Task: estimate the an optimally tuned hybrid result for MgAl2O4 spinel (Fd-3m).
Answer: calculated E$_{gap}$ 8.98 eV